| compound | symmetry | case | functional | remark | result |
|---|---|---|---|---|---|
| 4H-SiC | - | substitutional Sr on the Si site, Wyckoff site 2a, x = 0, y = 0, z = 0 | DD-RSH-CAM | - | (+/2+) charge transition level above the VBM 0.55 eV; (+/2+) charge transition level below the CBM 2.81 eV; (0/+) charge transition level above the VBM 1.01 eV; (0/+) charge transition level below the CBM 2.35 eV; (-/0) charge transition level above the VBM 1.41 eV; (-/0) charge transition level below the CBM 1.95 eV |
| monoclinic InSiTe₃ | C2/m | substitutional Sb on the Te site, on the 8j site with fractional coordinates 0.24, 0.17, 0.74 | r²SCAN+rVV10 with HSE06 band edges | - | (0/+) charge transition level above the VBM 0.35 eV; (0/+) charge transition level below the CBM 0.75 eV; (-/0) charge transition level above the VBM 0.43 eV; (-/0) charge transition level below the CBM 0.67 eV |
| rock salt PbSe | Fm3̄m | substitutional Li on the Pb site | r²SCAN+rVV10 with HSE06 band edges | - | (-/0) charge transition level above the VBM 0.00 eV; (-/0) charge transition level below the CBM 0.72 eV |
| alpha-Al2O3 | R-3c | Cl on O's site next to Zr on Al's site | DFT (r2SCAN) | Cl_O–Zr_Al(-1) has rearranged away from the named sites; the host may rearrange around Cl_O–Zr_Al(-1); Cl_O–Zr_Al(-2) has rearranged away from the named sites; the host may rearrange around Cl_O–Zr_Al(-2) | (2-/-) charge transition level above the VBM 7.20 eV |
| In6TeO12 | R-3 | Te on In's site | r²SCAN with HSE06 band edges | further charges may be stable | (+/3+) charge transition level above the VBM 1.85 eV; (+/3+) charge transition level below the CBM 1.02 eV |
| Ca5Sn2As6 | Pbam | interstitial Sn | r²SCAN+rVV10 with HSE06 band edges | - | (0/2+) charge transition level above the VBM 0.26 eV; (0/2+) charge transition level below the CBM 0.54 eV; (-/0) charge transition level above the VBM 0.29 eV; (-/0) charge transition level below the CBM 0.51 eV; (2-/-) charge transition level above the VBM 0.61 eV; (2-/-) charge transition level below the CBM 0.19 eV |
| orthorhombic ZrS₃ | Cmcm | substitutional As on the S site, Wyckoff site 8g, x = 0.2, y = 0.91, z = 0.25 | hybrid DFT (HSE06) | - | (-/0) charge transition level above the VBM 1.23 eV; (-/0) charge transition level below the CBM 0.60 eV |
| orthorhombic LaPS | Pnma | substitutional Cl on the S site, Wyckoff 4c, x = 0.01, y = 0.25, z = 0.31 | DD-RSH-CAM | - | (0/+) charge transition level above the VBM 0.74 eV; (0/+) charge transition level below the CBM 0.02 eV |
| CaSiN2 | Pbca | Ni on Ca's site, site 8c at 0.24 0.51 0.57 | r²SCAN with HSE06 band edges | further charges may be stable | (0/2+) charge transition level above the VBM 0.20 eV; (0/2+) charge transition level below the CBM 4.55 eV; (-/0) charge transition level above the VBM 2.14 eV; (-/0) charge transition level below the CBM 2.60 eV; (2-/-) charge transition level above the VBM 3.08 eV; (2-/-) charge transition level below the CBM 1.67 eV |
| tetragonal SnZnAg₂Te₄ | I4̄ | substitutional Al on the Zn site | hybrid DFT (HSE06) | - | (0/+) charge transition level above the VBM 0.87 eV; (0/+) charge transition level below the CBM 0.01 eV |
| monoclinic Pb₂SO₄F₂ | C2/c | O vacancy, Wyckoff site 8f, x = -0.01, y = 0.26, z = 0.61 | DD-RSH-CAM | further charges may be stable | (0/2+) charge transition level above the VBM 2.82 eV; (0/2+) charge transition level below the CBM 3.69 eV |
| tetragonal Bi₃Ca₅F | I4/mcm | Bi vacancy, site multiplicity 8, Wyckoff letter h, frac. coords 0.34 0.84 0 | r²SCAN+rVV10 with HSE06 band edges | further charges may be stable | (+/2+) charge transition level above the VBM 0.05 eV; (+/2+) charge transition level below the CBM 0.38 eV; (0/+) charge transition level above the VBM 0.42 eV; (0/+) charge transition level below the CBM 0.01 eV |
| Cu3Ga3SiSe8 | P-4 | N on Se's site, site 4h at 0.25 0.25 0.39 | r²SCAN with HSE06 band edges | further charges may be stable | (-/0) charge transition level above the VBM 0.38 eV; (-/0) charge transition level below the CBM 1.60 eV |
| monoclinic V₃IrO₉ | C2/c | vanadium-on-Ir antisite defect | hybrid DFT (HSE06) | further charges may be stable | (0/+) charge transition level above the VBM 0.44 eV; (0/+) charge transition level below the CBM 1.23 eV |
| Ba2MgMoO6 | Fm-3m | F on O's site | r²SCAN with HSE06 band edges | further charges may be stable | (0/+) charge transition level above the VBM 2.67 eV; (0/+) charge transition level below the CBM 0.79 eV |
| triclinic Sb₂S₃ | P1̄ | S-on-Sb antisite defect, 2i site at (0.06, 0.14, 0.15) | hybrid DFT (HSE06) | - | (-/+) charge transition level above the VBM 1.17 eV; (-/+) charge transition level below the CBM 1.27 eV |